First-principles data

At the r2SCAN0 level, triclinic Na$_{2}$AsPS$_{4}$ [P1, triclinic] (+1% uniaxial strain parallel to [001]) shows a calculated band gap of 3.17 eV. At the PET-OMAD-S (machine-learned potential) level, tetragonal HfFeGa$_{5}$ [P4/mmm, tetragonal] (-2.4% uniaxial strain parallel to [100]) shows a lowest optical phonon at the zone centre (negative if imaginary) of 87.10 cm⁻¹.